First-principles data

## (11-20) Sc4Pt3Ga surface [R-3m, No. 166], thickness t = 9.3 Å
DFT-r2SCAN results
surface energy σ: 1.25 J m-2

## CuSnBiTe3 [P21/m], (100) surface, 9.0 Å film
DFT-r2SCAN results
remark: doubtful: it includes the strain energy of another functional's geometry
surface energy σ: 0.26 J m-2

## BaAgZn2 [R3m], (11-20) surface, 11.2 Å film
DFT-PBEsol results
surface energy σ: 0.76 J m-2

## InCu3Au4Sn4 [C2/m], (100) surface, 13.2 Å film
rev-vdW-DF2 results
remark: doubtful: it includes the strain energy of another functional's geometry
surface energy σ: 0.60 J m-2